Formula & Symmetry & Functional & Result & lab value \\
\hline
Mg3BN3 & P63/mmc & DFT-r2SCAN & modulus of elasticity in shear 41.4 GPa; tensile modulus 110 GPa; transverse contraction ratio 0.33; ρ 2.41 g cm⁻³; inverse volume compressibility 108 GPa; universal anisotropy index A^U 0.75 & density 2.39 g/cm³ (hexagonal, Mg3BN3(I), low-pressure phase) \\
Na₄ThW₄O₁₆ & I4₁/a, #88 & DFT-r2SCAN & heat of formation -2.58 eV/atom & - \\
Mg₂MnIr₅B₂ & P4/mbm, #127 & DFT-r2SCAN & calculated band gap including spin-orbit coupling 0.00 eV & - \\
RbNa₂Pu₂O₇ & Cmcm, #63 & DFT-HSE06 & calculated bandgap 2.23 eV & - \\
MgMn₄S₈ & F4̄3m, #216 & DFT-r2SCAN & shortest Mn–S bond length 2.37 Å; shortest Mg–S bond length 2.39 Å & - \\
SrAg₃Au & Cmcm, #63 & DFT-r2SCAN & imaginary part of the interband dielectric function at 3 eV 3.8; imaginary part of the interband dielectric function at 5 eV 4.0 & - \\
LaFeIrO₆ & P312, #149 & r²SCAN+U & maximum spin moment within an atomic sphere 3.93 μB & - \\
SrY₃Al₈ & R3m, #160 & DFT-r2SCAN & bulk modulus B 75 GPa & - \\